We ran PBEsol on As_Ga^{×} in GaAl3As3Sb (R3m, #160) (32-atom supercell, elemental reference states) and found that its energy of formation is 1.6 eV.
When V_Ga^{×} in ordered Ga0.5Al1.5O3 (R3, #146) (40-atom supercell, elemental reference states) is calculated with PBEsol, the energy of formation is 9.1 eV.
When a neutral O interstitial in Ge3Si2C (P3m1) (24-atom cell, from the pure elements) is calculated with LDA (remark: doubtful: it includes the strain energy of another functional's geometry), the energy of formation is -4.1 eV.
We ran MACE-MPA-0 (machine-learned potential) on a neutral O vacancy (next to 1 Ta and 1 Ti) in Ba2TiTaO6 (P4/mmm) (30-atom cell, from the pure elements) and found that its energy of formation is 6.4 eV.